Q: What does revTPSS give for N6 Nb2 Ta3 V1 (space group No. 143) (remark: doubtful: it includes the strain energy of another functional's geometry)?
A: The energy of mixing from TaVN2 and TaNbN2 in the P-6 structure is 9.153 meV/atom.

Task: estimate the PET-OMAD-S (machine-learned potential) result for ordered Ga₀.₄Al₀.₆As₀.₈Sb₀.₂(11-20) surface (space group No. 160) (6.1 Å film).
Answer: surface energy 0.68 J/m2

Q: What does HSE06@PBE give for CuPt-ordered GaP₀.₅As₀.₅(11-20) surface (8.0 Å film)?
A: The electron affinity is 3.71 eV.

Q: What does GGA-PBEsol give for bismuth tantalate(110) surface (space group No. 141) (10.5 Å film)?
A: The ionization energy is 7.38 eV.

Q: What does GGA-PBEsol give for the (110) surface of Ni3Al4 (space group C2/m) (10.8 Å film)?
A: The mean distance to the nearest neighbour is 2.362 Å, the distance between the film's outermost nuclei is 9.194 Å and the shortest distance between two atoms is 2.312 Å.

Task: estimate the r2SCAN+rVV10 result for Co2 Ni1 Si6 (space group No. 71) (remark: doubtful: it includes the strain energy of another functional's geometry).
Answer: formation energy -0.45 eV/atom

Task: estimate the AM05 result for a Pd dopant on a Co site (PdCo) in Al2 Co1 Ru1 (space group No. 166) (1 in 8).
Answer: density of states within about 0.4 eV of the Fermi level 0.614 states/eV per atom

Q: What does GGA-PBE give for the (010) surface of CaZrSi2 (space group Amm2) (8.2 Å film)?
A: The mean distance to the nearest neighbour is 2.640 Å, the distance between the film's outermost nuclei is 6.841 Å and the shortest distance between two atoms is 2.392 Å.

Q: What does GGA-PBE give for Cd1 Pb3 S4 (space group No. 166)?
A: The volume is 25.4 Å³/atom.

Q: What does GGA-PBE give for a Zn dopant on an As site (ZnAs) in As1 Au3 S3 (space group No. 161) (1 in 4) (remark: doubtful)?
A: The net spin moment of the cell is 0.002 μB and the largest spin moment on one atom is 0.000 μB.

Task: estimate the r2SCAN+rVV10 result for t-tellurium(0001) surface (11.9 Å film).
Answer: ionization energy 5.34 eV
In the lab, Te (P3121) shows an ionisation energy of 4.9 eV (sum of gap and electron affinity).

Task: estimate the PET-OMAD-S (machine-learned potential) result for Bi substituting for W in NbWO4 (space group P-6m2) (under +1.5% of biaxial strain in the (0001) plane, 1 in 4) (remark: doubtful: it includes the strain energy of another functional's geometry).
Answer: substitution energy 5.63 eV

Task: estimate the HSE06@PBE result for GeSi3 (space group P3m1).
Answer: theoretical smallest direct gap 1.289 eV

Task: estimate the GGA-PBE result for rock-salt lead telluride(110) surface (18.2 Å film).
Answer: theoretical band gap 0.75 eV
Experiment gives bulk PbTe (Fm-3m) a band gap of 0.32 eV (direct).

Task: estimate the GGA-PBEsol result for K2WCl6 (space group Fm-3m) (remark: doubtful).
Answer: density of states within about 0.4 eV of the Fermi level 0.770 states/eV per atom

Q: What does PBE+D3(BJ) give for O6 Sn5 Zn1 (space group No. 25)?
A: The lowest optical phonon at the zone centre (negative if imaginary) is 48.90 cm⁻¹ and the mean electronic relative permittivity is 7.566.

Task: estimate the PBE+D3(BJ) result for a Cl dopant on an O site (ClO) in C1 Ge2 O2 (space group No. 119) (under -0.5% of biaxial strain in the (001) plane (on the ordered crystal's own axes), 1 in 10).
Answer: substitution energy 2.54 eV

Q: What does r2SCAN+rVV10 give for a Cd dopant on a Zn site (CdZn) in C15 ZrZn₂ (1 in 16) (remark: doubtful)?
A: The density of states within about 0.4 eV of the Fermi level is 0.917 states/eV per atom.

Task: estimate the DFT-LDA result for the (010) surface of InAl3AsBi3 (space group Cm) (4.4 Å film).
Answer: ionization energy 5.04 eV

Q: What does PBE+D3(BJ) give for a neutral W monovacancy (VW) (site 1 of 4) in ordered WS₁.₇₅Se₀.₂₅ (space group No. 156) (48-atom cell, from the pure elements)?
A: The formation energy is 6.36 eV.

Q: What does DFT-LDA give for Ga substituting for Sb in Mg4InSb (space group R-3m) (1 in 4)?
A: The density of states within about 0.4 eV of the Fermi level is 0.217 states/eV per atom.

Task: estimate the GGA-PBEsol result for Al substituting for Ge (4-fold site) in gamma-Ge3N4 (space group Fd-3m) (1 in 12) (remark: doubtful: the moment doesn't fit the electron count, so bands are partly filled on this k-mesh).
Answer: theoretical widest gap near the Fermi level 2.163 eV and theoretical gap between filled and empty levels 0.000 eV

Q: What does r2SCAN meta-GGA give for a Se dopant on a C site (SeC) in C1 N3 Zr4 (space group No. 47) (1 in 4)?
A: The density of states within about 0.4 eV of the Fermi level is 0.315 states/eV per atom.

Q: What does GGA-PBEsol give for ordered Sr₀.₅Ca₀.₅TiO₃(100) surface (space group No. 121) (5.5 Å film)?
A: The theoretical band gap is 3.16 eV.

Q: What does PBE0 give for Cd1 I4 Pb1 (space group No. 156)?
A: The theoretical widest gap near the Fermi level is 3.352 eV and the theoretical gap between filled and empty levels is 3.352 eV.

Q: What does GGA-PBEsol give for Sc2AlCu (space group P4/mmm) (remark: doubtful: it includes the strain energy of another functional's geometry)?
A: The energy of mixing from ScCu and ScAl in the Pm-3m structure is 35.18 meV/atom.

Q: What does HSE06 hybrid DFT give for a F dopant on an O site (FO) (next to 2 Li and 1 Ta) in lithium tantalate (space group No. 63) (16.7% F) (remark: doubtful)?
A: The net spin moment of the cell is 0.311 μB and the largest spin moment on one atom is 0.112 μB.

Task: estimate the r2SCAN meta-GGA result for Cu2 Sb2 Sr1 (space group No. 67).
Answer: density of states within about 0.4 eV of the Fermi level 0.275 states/eV per atom

Q: What does GGA-PBE give for germanium dioxide (space group No. 139) (remark: doubtful: it includes the strain energy of another functional's geometry)?
A: The formation energy is -1.40 eV/atom.
When GeO2 (phase not stated) is measured, the formation enthalpy is -128.6 kcal/mol, or -1.859 eV/atom (298 K).

Q: What does optB88-vdW give for Pd1 Rb2 Te2(100) surface (space group No. 71) (8.0 Å film)?
A: The work function is 3.01 eV.

Task: estimate the GGA-PBE result for ordered NiGe₀.₅Si₀.₅(110) surface (space group No. 25) (4.6 Å film).
Answer: mean distance to the nearest neighbour 2.349 Å, distance between the film's outermost nuclei 2.663 Å and shortest distance between two atoms 2.312 Å

Task: estimate the r2SCAN meta-GGA result for N5 Ni4 Sc1 (space group No. 123).
Answer: net magnetic moment 0.24 μB/atom